Computed values

According to r²SCAN+rVV10, SiMe2(NMe2)2 adsorbed on hydroxylated monoclinic HfO2(-111), with 2.3 terminal OH and 2.3 bridging OH per nm² (coverage 0.76 per nm², intact) has a shortest adsorbate–surface N–Hf distance of 2.63 Å, a shortest O-H···N hydrogen bond length, from surface H to acceptor N of 2.07 Å, a largest change in Si-N bond length on adsorption of 0.091 Å, a largest change in C-N bond length on adsorption of 0.046 Å and a largest change in C-H bond length on adsorption of -0.012 Å.